- Y3PdAg2 (No. 164): DFT-PBEsol bulk modulus 83 GPa
- Mg4CdTe5 (No. 160): PET-MAD-S 1.6 (machine-learned potential) bulk modulus 36 GPa
- MgFe4Rh5 (P4/mmm): MACE-MPA-0 (machine-learned potential) bulk modulus 174 GPa
- RuIrCo2Zn12 (No. 42): MACE-MPA-0 (machine-learned potential) bulk modulus 115 GPa